With DFT-PBEsol, we obtain for CrTi₃HfN₅ in I4mm an electronic density of states near the Fermi level (within about 0.2 eV) of 0.363 states/eV per atom, a spin polarization near the Fermi level of -12.90 % and a maximum spin magnetic moment on a single atom of 1.973 μ_B. With DFT-r2SCAN, we obtain for Ta₂Nb₄C₃ in Cm a ρ_calc of 10.13 g/cm^3, a mean nearest-neighbour (NN) spacing of 2.192 angstrom, an a-axis length of 11.31 angstrom, a unit cell dimension b of 3.127 angstrom, a lattice constant c of 7.348 angstrom and a lattice angle β of the conventional cell of 104.0 deg. With DFT-r2SCAN, we obtain for GeSi₂O₆ in C222 an average volume per atom of 14.5 Å3/atom. With DFT-PBE, we obtain for Tm₂Fe₃RuGe₄ in P4̄m2 an a-axis length of 4.008 angstrom and a lattice constant c of 10.18 angstrom. With DFT-r2SCAN, we obtain for Rb2Cr6O13 in C2/m a maximum spin magnetic moment on a single atom of 2.380 μ_B. Calculations on aluminum nitride (under an applied pressure of 9 GPa) with DFT-PBE yield a (V − V0)/V0 of -4.198 %. Calculations on HfIr₂TiO₈ in Pm (under an applied pressure of 8 GPa) with DFT-PBEsol yield an electronic density of states near the Fermi level (within about 0.4 eV) of 0.307 states/eV per atom. Calculations on InSr₂NbO₆ in P4/mmm with DFT-r2SCAN (remark: doubtful) yield an effective mass of electrons of 0.46 m₀. Calculations on PbZrO3 in Pnma with vdW-DF-cx yield a ΔHf of -2.72 eV/atom. Calculations on La₂BiAlO₆ in P4/mmm with PET-OMat-S (machine-learned potential) (remark: without LO-TO splitting) yield a highest phonon wavenumber at q = 0 (without LO–TO splitting) of 773 cm^-1. Calculations on C11b niobium disilicide with DFT (LDA) yield an electronic density of states near the Fermi level (within about 0.2 eV) of 0.319 states/eV per atom and a Fermi velocity averaged over the Fermi surface of 6.634 10⁵ m/s. With DFT-PBEsol, we obtain for CrMoO₆ in P4/mmm (remark: doubtful: it includes the strain energy of another functional's geometry) a ΔHf of -1.55 eV/atom.